Computed values

crystal  symmetry  system  method  remark  formation energy [eV]
La2Pd3Zn6  P31m, no. 157  neutral zinc self-interstitial, 33-atom cell, from the pure elements  PBEsol  -  0.70
CaLa2Pd2  P4/mbm  neutral Ca interstitial, 30-atom cell, from the pure elements  HSE06  doubtful: it includes the strain energy of another functional's geometry  2.72
Mn4Si2Y  Cmmm, no. 65  neutral silicon antisite on the manganese site (6-fold site), 28-atom cell, from the pure elements  PET-OMat-S (machine-learned potential)  -  0.41
mercury pyroantimonate (Hg2Sb2O7)  Fd-3m, no. 227  neutral mercury antisite on the antimony site, 44-atom cell, from the pure elements  PBEsol  doubtful: a missing or small moment may come from starting with too little spin, or none  7.29
SSe2Te3Zn6  Pm, no. 6  neutral selenium self-interstitial, 24-atom cell, from the pure elements  LDA  doubtful: it includes the strain energy of another functional's geometry  1.49
Hf5S6Se2Te2  Cm, no. 8  neutral hafnium self-interstitial, 30-atom cell, from the pure elements  HSE06+D3(BJ)  doubtful: it includes the strain energy of another functional's geometry  -0.78
RuPtNi2Al2  P4mm  neutral Ru vacancy, 24-atom cell, from the pure elements  PBEsol  -  1.19
ScVO4  P2/c  neutral V vacancy, 48-atom cell, from the pure elements  BLYP  doubtful: it includes the strain energy of another functional's geometry  14.76
PV3  I-4, no. 82  neutral interstitial carbon atom, 32-atom cell, from the pure elements  HSE06  doubtful: it includes the strain energy of another functional's geometry  0.92
Pb4S3Se  R-3m, no. 166  neutral selenium antisite on the sulfur site (site 2 of 2), 32-atom cell, from the pure elements  r2SCAN+rVV10  -  0.16
CuIr2Zr  P4/mmm, no. 123  neutral interstitial carbon atom, 32-atom cell, from the pure elements  mBEEF  doubtful: it includes the strain energy of another functional's geometry  0.03
K2NbRuO6  Fm-3m  neutral K vacancy, 30-atom cell, from the pure elements  rMS-RPBEl  doubtful: it includes the strain energy of another functional's geometry  2.97